First-principles data

TaNbO5 [P21/m], (010)-oriented surface, film 3.8 angstroms in thickness; PBEsol; IP: 6.77 eV
Sb2SSeTe [R3m], ultrathin sheet, 1-layer; PBE+D3 (remark: doubtful); IP: 5.98 eV